Calculated properties

Lu(OH)2Cl (P21/m) was studied in rev-vdW-DF2, where its E_f equals -2.17 eV/atom. Within r2SCAN+rVV10, Hg3ZrSe2Br6 (P21/c) is found to have an E_f of -0.93 eV/atom.